YMoN₃ (Pna2₁) was studied in G0W0@r2SCAN, where its electron energy at the onset of rapid impact ionization from G0W0 equals 5.24 eV, its hole energy at the onset of rapid impact ionization from G₀W₀ equals 3.1 eV, its hot-electron lifetime 15 eV above the conduction band edge (G0W0) equals 0.67 fs and its calculated G0W0 band gap used for the impact ionization rates equals 1.94 eV.
ordered ZnTe₀.₅S₀.₅ (P4̄m2) was studied in G0W0@r2SCAN, where its electron energy at the onset of rapid impact ionization from G0W0 equals 7.5 eV, its calculated G0W0 band gap used for the impact ionization rates equals 2.27 eV, its hole energy at the onset of rapid impact ionization from G₀W₀ equals 10.9 eV and its hot-electron lifetime 15 eV above the conduction band edge (G0W0) equals 0.66 fs. Experiment gives ZnTe0.5S0.5 (alloy) a band gap of 2.36 eV.
Within G0W0@r2SCAN, Bi12RuO20 (I23) is found to have an electron energy at the onset of rapid impact ionization from G0W0 of 5.33 eV, a calculated G0W0 band gap used for the impact ionization rates of 1.70 eV, a hole energy at the onset of rapid impact ionization from G₀W₀ of 5.1 eV and a hot-electron lifetime 15 eV above the conduction band edge (G0W0) of 0.78 fs.
Within G0W0@r2SCAN, ordered Mg₀.₅Cd₀.₅Se (P4̄m2) is found to have an electron energy at the onset of rapid impact ionization from G0W0 of 8 eV, a calculated G0W0 band gap used for the impact ionization rates of 3.02 eV, a hole energy at the onset of rapid impact ionization from G₀W₀ of 11.9 eV and a hot-electron lifetime 15 eV above the conduction band edge (G0W0) of 0.66 fs.
InGaO₃ II was studied in G0W0@r2SCAN, where its electron energy at the onset of rapid impact ionization from G0W0 equals 11.69 eV, its calculated G0W0 band gap used for the impact ionization rates equals 3.69 eV, its hole energy at the onset of rapid impact ionization from G₀W₀ equals 11.6 eV and its hot-electron lifetime 15 eV above the conduction band edge (G0W0) equals 3.56 fs. Experimentally, InGaO3 (β-Ga2O3 type, C2/m) has a band gap of 3.3 eV (approximate).
BaP₈ (P1̄) was studied in G0W0@r2SCAN, where its electron energy at the onset of rapid impact ionization from G0W0 equals 4.4 eV, its calculated G0W0 band gap used for the impact ionization rates equals 1.56 eV, its hole energy at the onset of rapid impact ionization from G₀W₀ equals 4.2 eV and its hot-electron lifetime 15 eV above the conduction band edge (G0W0) equals 0.45 fs.
Within G0W0@r2SCAN, RbAuS (Cmcm) is found to have an electron energy at the onset of rapid impact ionization from G0W0 of 6.97 eV, a calculated G0W0 band gap used for the impact ionization rates of 3.57 eV and a hot-electron lifetime 15 eV above the conduction band edge (G0W0) of 0.71 fs.
Within G0W0@r2SCAN, Cs₂NaSbBr₆ (Fm3̄m) is found to have an electron energy at the onset of rapid impact ionization from G0W0 of 6.55 eV, a calculated G0W0 band gap used for the impact ionization rates of 4.29 eV, a hole energy at the onset of rapid impact ionization from G₀W₀ of 8.7 eV and a hot-electron lifetime 15 eV above the conduction band edge (G0W0) of 1.30 fs.